pair of neutral Kr and Ru atoms in vacuum, lowest electronic state found, relative to the separated-atom limit by scalar-relativistic CCSD(T) (remark: not checked against measurements; less sure, as one determinant describes the pair poorly) → interatomic potential at 2.2 Å 1.330 eV
pair of neutral Zn and Ag atoms in vacuum, lowest electronic state found, relative to the separated-atom limit by scalar-relativistic r²SCAN (remark: not checked against measurements) → interatomic potential at 0.7 Å 637.5 eV, interatomic potential at 0.8 Å 387.8 eV, interatomic potential at 0.9 Å 243.9 eV, interatomic potential at 1 Å 155.8 eV, interatomic potential at 1.1 Å 99.93 eV, interatomic potential at 1.2 Å 63.18 eV
an isolated pair of neutral S and Rh atoms, lowest electronic state found, relative to the separate atoms by scalar-relativistic r²SCAN (remark: not checked against measurements) → interatomic potential at 0.25 Å 7773.9 eV, interatomic potential at 0.3 Å 5141.6 eV, interatomic potential at 0.35 Å 3578.9 eV, interatomic potential at 0.4 Å 2506.9 eV, interatomic potential at 0.45 Å 1790.1 eV, interatomic potential at 0.5 Å 1312.8 eV
pair of neutral Li and Ca atoms in vacuum, lowest electronic state found, relative to the separated-atom limit by scalar-relativistic MP2 (remark: not checked against measurements) → interatomic potential at 0.07 Å 7773.1 eV, interatomic potential at 0.1 Å 4624.9 eV, interatomic potential at 0.125 Å 3269.0 eV, interatomic potential at 0.15 Å 2435.1 eV, interatomic potential at 0.2 Å 1495.1 eV, interatomic potential at 0.25 Å 986.3 eV
pair of neutral F and Si atoms in vacuum, lowest electronic state found, relative to the separated-atom limit by scalar-relativistic MP2 (remark: not checked against measurements) → interatomic potential at 0.35 Å 860.1 eV, interatomic potential at 0.4 Å 608.3 eV, interatomic potential at 0.45 Å 444.4 eV, interatomic potential at 0.5 Å 335.1 eV, interatomic potential at 0.6 Å 207.5 eV, interatomic potential at 0.7 Å 131.7 eV
pair of neutral S and Sb atoms in vacuum, lowest electronic state found, relative to the separated-atom limit by scalar-relativistic PBE0 (remark: not checked against measurements) → interatomic potential at 0.25 Å 8594.3 eV, interatomic potential at 0.3 Å 5740.3 eV, interatomic potential at 0.35 Å 3937.8 eV, interatomic potential at 0.4 Å 2763.4 eV, interatomic potential at 0.45 Å 2001.3 eV, interatomic potential at 0.5 Å 1492.3 eV
pair of neutral Kr and La atoms in vacuum, lowest electronic state found, relative to the separated-atom limit by scalar-relativistic MP2 (remark: not checked against measurements) → interatomic potential at 1 Å 259.6 eV, interatomic potential at 1.1 Å 180.4 eV, interatomic potential at 1.2 Å 127.3 eV, interatomic potential at 1.3 Å 89.74 eV, interatomic potential at 1.4 Å 63.50 eV, interatomic potential at 1.5 Å 45.20 eV
pair of neutral Ar and Ti atoms in vacuum, lowest electronic state found, relative to the separated-atom limit by scalar-relativistic ωB97M-V (remark: not checked against measurements) → interatomic potential at 1.1 Å 58.41 eV, interatomic potential at 1.2 Å 40.26 eV, interatomic potential at 1.3 Å 28.03 eV, interatomic potential at 1.4 Å 19.53 eV, interatomic potential at 1.5 Å 13.55 eV, interatomic potential at 1.6 Å 9.338 eV
pair of neutral V and W atoms in vacuum, lowest electronic state found, relative to the separated-atom limit by scalar-relativistic ωB97M-V (remark: not checked against measurements; lacks spin-orbit coupling, which matters here) → interatomic potential at 1.6 Å 1.417 eV, interatomic potential at 1.8 Å -1.273 eV, interatomic potential at 2 Å -1.770 eV
pair of neutral H and Ag atoms in vacuum, lowest electronic state found, relative to the separated-atom limit by scalar-relativistic ωB97M-V (remark: not checked against measurements) → interatomic potential at 0.25 Å 616.0 eV, interatomic potential at 0.3 Å 420.4 eV, interatomic potential at 0.35 Å 292.7 eV, interatomic potential at 0.4 Å 206.2 eV, interatomic potential at 0.45 Å 146.8 eV, interatomic potential at 0.5 Å 105.6 eV
pair of neutral Sc and Ba atoms in vacuum, lowest electronic state found, relative to the separated-atom limit by scalar-relativistic MP2 (remark: not checked against measurements) → interatomic potential at 1.5 Å 29.32 eV, interatomic potential at 1.6 Å 20.33 eV, interatomic potential at 1.8 Å 9.932 eV, interatomic potential at 2.6 Å 1.508 eV
pair of neutral Mn and Ta atoms in vacuum, lowest electronic state found, relative to the separated-atom limit by scalar-relativistic Hartree-Fock (remark: not checked against measurements; lacks spin-orbit coupling, which matters here) → interatomic potential at 1.6 Å 10.24 eV, interatomic potential at 1.8 Å 5.459 eV, interatomic potential at 2 Å 2.882 eV
pair of neutral Li and W atoms in vacuum, lowest electronic state found, relative to the separated-atom limit by scalar-relativistic r²SCAN (remark: not checked against measurements; lacks spin-orbit coupling, which matters here) → interatomic potential at 1.3 Å 8.788 eV, interatomic potential at 1.4 Å 6.360 eV, interatomic potential at 1.5 Å 4.819 eV, interatomic potential at 1.6 Å 3.218 eV, interatomic potential at 1.8 Å 1.114 eV, interatomic potential at 2 Å -0.086 eV
pair of neutral Fe and Lu atoms in vacuum, lowest electronic state found, relative to the separated-atom limit by scalar-relativistic ωB97M-V (remark: not checked against measurements) → interatomic potential at 0.7 Å 653.1 eV, interatomic potential at 0.8 Å 360.2 eV, interatomic potential at 0.9 Å 204.0 eV, interatomic potential at 1 Å 118.7 eV, interatomic potential at 1.1 Å 70.13 eV, interatomic potential at 1.2 Å 41.39 eV
pair of neutral Ga and Re atoms in vacuum, lowest electronic state found, relative to the separated-atom limit by scalar-relativistic CCSD(T) (remark: not checked against measurements; lacks spin-orbit coupling, which matters here; less sure, as one determinant describes the pair poorly) → interatomic potential at 1.4 Å 30.06 eV
pair of neutral Sr and Lu atoms in vacuum, lowest electronic state found, relative to the separated-atom limit by scalar-relativistic ωB97M-V (remark: not checked against measurements) → interatomic potential at 0.35 Å 9166.0 eV, interatomic potential at 0.4 Å 6265.9 eV, interatomic potential at 0.45 Å 4419.0 eV, interatomic potential at 0.5 Å 3168.2 eV, interatomic potential at 0.6 Å 1655.6 eV, interatomic potential at 0.7 Å 931.3 eV
pair of neutral P and Re atoms in vacuum, lowest electronic state found, relative to the separated-atom limit by scalar-relativistic MP2 (remark: not checked against measurements) → interatomic potential at 0.25 Å 10431.0 eV, interatomic potential at 0.6 Å 864.4 eV, interatomic potential at 0.7 Å 510.6 eV, interatomic potential at 0.8 Å 313.8 eV
pair of neutral Ru and Os atoms in vacuum, lowest electronic state found, relative to the separated-atom limit by scalar-relativistic r²SCAN (remark: not checked against measurements) → interatomic potential at 0.9 Å 391.1 eV, interatomic potential at 1 Å 232.3 eV
an isolated pair of neutral Ca and Cs atoms, lowest electronic state found, relative to the separate atoms by scalar-relativistic LDA (remark: not checked against measurements) → interatomic potential at 2 Å 7.014 eV, interatomic potential at 2.2 Å 3.893 eV, interatomic potential at 2.4 Å 2.274 eV, interatomic potential at 2.6 Å 1.410 eV, interatomic potential at 2.8 Å 0.899 eV, interatomic potential at 3 Å 0.568 eV
pair of neutral Si and Cd atoms in vacuum, lowest electronic state found, relative to the separated-atom limit by scalar-relativistic CCSD(T) (remark: not checked against measurements) → interatomic potential at 1.1 Å 68.16 eV, interatomic potential at 1.2 Å 44.26 eV, interatomic potential at 1.3 Å 29.30 eV, interatomic potential at 1.4 Å 19.60 eV, interatomic potential at 1.5 Å 13.11 eV, interatomic potential at 1.6 Å 8.681 eV
pair of neutral B and Y atoms in vacuum, lowest electronic state found, relative to the separated-atom limit by scalar-relativistic r²SCAN (remark: not checked against measurements) → interatomic potential at 0.125 Å 9165.8 eV, interatomic potential at 0.15 Å 6615.2 eV, interatomic potential at 0.2 Å 3838.5 eV, interatomic potential at 0.25 Å 2486.0 eV, interatomic potential at 0.3 Å 1702.7 eV, interatomic potential at 0.35 Å 1183.5 eV
pair of neutral Zr and Xe atoms in vacuum, lowest electronic state found, relative to the separated-atom limit by scalar-relativistic PBE0 (remark: not checked against measurements) → interatomic potential at 0.35 Å 8378.0 eV, interatomic potential at 0.4 Å 5749.1 eV, interatomic potential at 0.45 Å 4127.2 eV, interatomic potential at 0.5 Å 3073.3 eV, interatomic potential at 0.6 Å 1779.0 eV, interatomic potential at 0.7 Å 1042.9 eV
pair of neutral I and Hf atoms in vacuum, lowest electronic state found, relative to the separated-atom limit by scalar-relativistic LDA (remark: not checked against measurements; lacks spin-orbit coupling, which matters here) → interatomic potential at 1.1 Å 191.6 eV, interatomic potential at 1.2 Å 126.8 eV, interatomic potential at 1.3 Å 84.87 eV, interatomic potential at 1.4 Å 57.06 eV, interatomic potential at 1.5 Å 37.93 eV, interatomic potential at 1.6 Å 24.50 eV
an isolated pair of neutral Be and Y atoms, lowest electronic state found, relative to the separate atoms by scalar-relativistic ωB97M-V (remark: not checked against measurements) → interatomic potential at 0.35 Å 980.0 eV, interatomic potential at 0.4 Å 701.4 eV, interatomic potential at 0.45 Å 511.2 eV, interatomic potential at 0.5 Å 380.6 eV, interatomic potential at 0.6 Å 224.8 eV, interatomic potential at 0.7 Å 142.0 eV
pair of neutral Ga and Y atoms in vacuum, lowest electronic state found, relative to the separated-atom limit by scalar-relativistic Hartree-Fock (remark: not checked against measurements) → interatomic potential at 0.3 Å 7805.2 eV, interatomic potential at 0.35 Å 5251.6 eV, interatomic potential at 0.4 Å 3665.2 eV, interatomic potential at 0.45 Å 2608.1 eV, interatomic potential at 0.5 Å 1915.7 eV, interatomic potential at 0.6 Å 1068.1 eV
an isolated pair of neutral Ag and Ba atoms, lowest electronic state found, relative to the separate atoms by scalar-relativistic ωB97M-V (remark: not checked against measurements) → interatomic potential at 0.35 Å 9488.3 eV, interatomic potential at 0.4 Å 6614.9 eV, interatomic potential at 0.45 Å 4779.0 eV, interatomic potential at 0.5 Å 3528.0 eV, interatomic potential at 0.6 Å 1977.8 eV, interatomic potential at 0.7 Å 1154.5 eV
an isolated pair of neutral Na and Tl atoms, lowest electronic state found, relative to the separate atoms by scalar-relativistic Hartree-Fock (remark: not checked against measurements) → interatomic potential at 0.6 Å 760.8 eV, interatomic potential at 0.7 Å 451.9 eV, interatomic potential at 0.8 Å 283.1 eV
pair of neutral Sc and Tc atoms in vacuum, lowest electronic state found, relative to the separated-atom limit by scalar-relativistic ωB97M-V (remark: not checked against measurements) → interatomic potential at 0.25 Å 9420.2 eV, interatomic potential at 0.3 Å 6271.8 eV, interatomic potential at 0.35 Å 4246.0 eV, interatomic potential at 0.4 Å 2945.2 eV, interatomic potential at 0.45 Å 2115.2 eV, interatomic potential at 0.5 Å 1556.9 eV
pair of neutral Ar and I atoms in vacuum, lowest electronic state found, relative to the separated-atom limit by scalar-relativistic r²SCAN (remark: not checked against measurements) → interatomic potential at 2 Å 5.535 eV, interatomic potential at 2.2 Å 2.794 eV, interatomic potential at 2.4 Å 1.366 eV, interatomic potential at 2.6 Å 0.637 eV, interatomic potential at 2.8 Å 0.275 eV, interatomic potential at 3 Å 0.101 eV
pair of neutral Ag and Tl atoms in vacuum, lowest electronic state found, relative to the separated-atom limit by scalar-relativistic LDA (remark: not checked against measurements) → interatomic potential at 0.4 Å 8384.4 eV, interatomic potential at 0.45 Å 5852.0 eV, interatomic potential at 0.5 Å 4220.4 eV, interatomic potential at 0.6 Å 2353.8 eV, interatomic potential at 0.7 Å 1359.1 eV, interatomic potential at 0.8 Å 804.8 eV
an isolated pair of neutral Y and Cd atoms, lowest electronic state found, relative to the separate atoms by scalar-relativistic r²SCAN (remark: not checked against measurements) → interatomic potential at 0.3 Å 11038.3 eV, interatomic potential at 0.35 Å 7563.2 eV, interatomic potential at 0.4 Å 5284.7 eV, interatomic potential at 0.45 Å 3731.9 eV, interatomic potential at 0.5 Å 2722.3 eV, interatomic potential at 0.6 Å 1561.7 eV
an isolated pair of neutral Rb and Hf atoms, lowest electronic state found, relative to the separate atoms by scalar-relativistic CCSD(T) (remark: not checked against measurements; lacks spin-orbit coupling, which matters here) → interatomic potential at 3 Å 0.221 eV